Calculations on Zn3CdSe4 in Amm2 with PET-MAD-S 1.6 (machine-learned potential) yield an energy of mixing ΔE_mix (reference states: ZnSe and CdSe, both in space group P42/mnm) of 15.05 meV/atom.